Calculated properties

quartz (silicon dioxide) (space group #154), (Mg$_{Si}$ + C$_{O}$) complex, charge -1, spin 1/2, about C1 symmetry, nucleus: O with 2 Si at 1.61 to 1.63 Å, 2.88 Å from the atom with the most spin | HSE06 hybrid DFT | isotropic hyperfine interaction with the oxygen-17 nucleus: -4.03 MHz | ¹⁷O anisotropic HFCC A$_{aniso}$ (A∥ = A$_{iso}$ + 2A_aniso): -1.98 MHz | electric quadrupole interaction constant eQV_zz/h of O-17: -4.28 MHz | η: 0.54 | Voronoi atomic spin population ρ: 0.011 electrons | PAW-sphere p spin population of the atom: 0.007 electrons
bixbyite In2O3 (space group Ia-3), Ga on In's site, charge +1, spin 1/2, on the In site with 6 O at a mean 2.18 Å, about C1 symmetry, nucleus: O with 4 In at 2.12 to 2.32 Å, 2.69 Å from the atom with the most spin | r2SCAN on HSE06 geometries (remark: in a test radical the isotropic part was over 25% off the all-electron value) | isotropic hyperfine interaction with the oxygen-17 nucleus: -22.8 MHz | ¹⁷O anisotropic HFCC A$_{aniso}$ (A∥ = A$_{iso}$ + 2A_aniso): -27.0 MHz
monoclinic HfO2 (space group P21/c), interstitial O next to interstitial O, charge +1, spin 1/2, about C1 symmetry, nucleus: O with 1 O at 1.37 Å and 3 Hf at 2.21 to 2.82 Å, part of the defect and with the most spin | PBEsol on HSE06 geometries | isotropic hyperfine interaction with the oxygen-17 nucleus: -21.9 MHz | ¹⁷O anisotropic HFCC A$_{aniso}$ (A∥ = A$_{iso}$ + 2A_aniso): -85.8 MHz | Voronoi atomic spin population ρ: 0.470 electrons
ordered Hf$_{0.5}$Zr$_{0.5}$O$_{2}$ (space group #7), Ge$_{Hf}$, polar orthorhombic phase, Hf and Zr in alternate (001) planes, charge +1, spin 1/2, about C1 symmetry, nucleus: O with 1 Ge at 1.89 Å, 1 Zr at 2.39 Å and 1 Hf at 2.60 Å, with the most spin | HSE06 hybrid DFT | isotropic hyperfine interaction with the oxygen-17 nucleus: -45.2 MHz | ¹⁷O anisotropic HFCC A$_{aniso}$ (A∥ = A$_{iso}$ + 2A_aniso): -109 MHz | electric quadrupole interaction constant eQV_zz/h of O-17: -10.4 MHz | η: 0.84 | Voronoi atomic spin population ρ: 0.698 electrons | s-orbital spin population in the atom's PAW sphere: 0.011 electrons
B4 zinc(II) oxide, (V$_{Zn}$ + V$_{O}$) complex, charge +2, spin 1, about Cs symmetry, nucleus: O with 3 Zn at 2.00 to 2.01 Å, with the most spin, mean of 2 alike | HSE06 hybrid DFT | isotropic hyperfine interaction with the oxygen-17 nucleus: -26.6 MHz | ¹⁷O anisotropic HFCC A$_{aniso}$ (A∥ = A$_{iso}$ + 2A_aniso): -62.0 MHz | electric quadrupole interaction constant eQV_zz/h of O-17: -13.2 MHz | η: 0.01 | Voronoi atomic spin population ρ: 0.849 electrons | s-orbital spin population in the atom's PAW sphere: 0.013 electrons
anatase titania (space group #141), Cu$_{Ti}$, charge +1, spin 2, about Cs symmetry, nucleus: O with 3 Ti at 1.90 to 2.04 Å, 3.87 Å from the atom with the most spin, mean of 2 alike | r2SCAN on HSE06 geometries (remark: a lower, rearranged state exists; in a test radical the isotropic part was over 25% off the all-electron value) | isotropic hyperfine interaction with the oxygen-17 nucleus: -3.68 MHz | ¹⁷O anisotropic HFCC A$_{aniso}$ (A∥ = A$_{iso}$ + 2A_aniso): -2.49 MHz
baddeleyite (zirconium oxide), Zr$_{i}$, charge +1, spin 1/2, about C1 symmetry, nucleus: O with 5 Zr at 2.16 to 2.44 Å and 1 O at 2.45 Å, 2.44 Å from the atom with the most spin | PBEsol on HSE06 geometries | isotropic hyperfine interaction with the oxygen-17 nucleus: -11.5 MHz | ¹⁷O anisotropic HFCC A$_{aniso}$ (A∥ = A$_{iso}$ + 2A_aniso): -1.12 MHz | electric quadrupole interaction constant eQV_zz/h of O-17: -2.15 MHz | Voronoi atomic spin population ρ: 0.014 electrons
InGaZnO$_{4}$ (IGZO) (space group #10), V$_{In}$, Ga and Zn ordered in rows, charge 0, spin 1/2, on the In site with 6 O at a mean 2.19 Å, about C1 symmetry, nucleus: O with 1 O at 1.31 Å, 1 Zn at 2.22 Å and 1 In at 2.39 Å, 1.31 Å from the atom with the most spin | HSE06 hybrid DFT (remark: the state is in doubt) | isotropic hyperfine interaction with the oxygen-17 nucleus: -47.0 MHz | ¹⁷O anisotropic HFCC A$_{aniso}$ (A∥ = A$_{iso}$ + 2A_aniso): -82.3 MHz | Voronoi atomic spin population ρ: 0.469 electrons | s-orbital spin population in the atom's PAW sphere: 0.009 electrons | PAW-sphere p spin population of the atom: 0.387 electrons
α-Al2O3 (space group R-3c), N on O's site next to a vacancy of O, charge +2, spin 1/2, about C1 symmetry, nucleus: O with 4 Al at 1.86 to 2.03 Å, 2.5 Å from the atom with the most spin | HSE06 hybrid DFT | isotropic hyperfine interaction with the oxygen-17 nucleus: -10.2 MHz | ¹⁷O anisotropic HFCC A$_{aniso}$ (A∥ = A$_{iso}$ + 2A_aniso): -5.22 MHz | electric quadrupole interaction constant eQV_zz/h of O-17: 2.07 MHz | η: 0.28 | Voronoi atomic spin population ρ: 0.027 electrons | s-orbital spin population in the atom's PAW sphere: 0.001 electrons
Si$_{2}$N$_{2}$O (disilicon dinitride oxide) (space group #36), Zn$_{Si}$, charge 0, spin 1, about C1 symmetry, nucleus: O with 2 Si at 1.61 to 1.64 Å, 2.66 Å from the atom with the most spin | r2SCAN on HSE06 geometries (remark: in a test radical the isotropic part was over 25% off the all-electron value) | isotropic hyperfine interaction with the oxygen-17 nucleus: -4.69 MHz | ¹⁷O anisotropic HFCC A$_{aniso}$ (A∥ = A$_{iso}$ + 2A_aniso): -1.98 MHz
monoclinic gallia, (V$_{Ga}$ + Ge$_{Ga}$) complex, charge -1, spin 1/2, on the Ga site with 4 O at a mean 1.84 Å and the Ga site with 4 O at a mean 1.84 Å, about Cs symmetry, nucleus: O with 3 Ga at 1.84 to 1.96 Å, 2.47 Å from the atom with the most spin | HSE06 hybrid DFT (remark: this charge is never the stable one) | isotropic hyperfine interaction with the oxygen-17 nucleus: -10.3 MHz | ¹⁷O anisotropic HFCC A$_{aniso}$ (A∥ = A$_{iso}$ + 2A_aniso): -8.46 MHz | electric quadrupole interaction constant eQV_zz/h of O-17: 5.79 MHz | η: 0.41 | Voronoi atomic spin population ρ: 0.045 electrons | s-orbital spin population in the atom's PAW sphere: 0.002 electrons
hafnon (hafnium orthosilicate), Si$_{Hf}$, charge +1, spin 1/2, about C1 symmetry, nucleus: O with 1 Si at 1.63 Å and 2 Hf at 2.13 to 2.24 Å, 2.65 Å from the atom with the most spin | DD-PBE0 on HSE06 geometries (remark: a lower, rearranged state exists) | isotropic hyperfine interaction with the oxygen-17 nucleus: -5.03 MHz | ¹⁷O anisotropic HFCC A$_{aniso}$ (A∥ = A$_{iso}$ + 2A_aniso): -6.61 MHz | electric quadrupole interaction constant eQV_zz/h of O-17: -2.61 MHz | Voronoi atomic spin population ρ: 0.035 electrons